vdW-DF3-opt2 run on In5Sn2Bi4 in P2/m, neutral Bi-on-Sn antisite, 33-atom cell, from the pure elements (remark: doubtful: it includes the strain energy of another functional's geometry) finished: defect formation enthalpy ΔHf = 0.1 eV
DFT-r2SCAN run on Cs3KAg2Sb2 in Pm, neutral Sb-on-Ag antisite, 32-atom cell, from the pure elements finished: defect formation enthalpy ΔHf = 0.2 eV
DFT-r2SCAN run on orthorhombic Ca₂Ni₂Zn in Immm, neutral Ca-on-Zn antisite, supercell size: 40 atoms, reference: pure elements finished: defect formation enthalpy ΔHf = 1.6 eV
DFT (LDA) run on tetragonal Ta₄CoP in I422, neutral Ta-on-Co antisite, supercell size: 24 atoms, reference: pure elements (remark: doubtful: it includes the strain energy of another functional's geometry) finished: defect formation enthalpy ΔHf = 2.8 eV